Compound, Space group, Case, Method, Remark, Surface energy [J/m²]
AlBAs2, R3m, "(11-20) slab, t_film = 16.4 Å", DFT (PBE), doubtful: it includes the strain energy of another functional's geometry, 0.40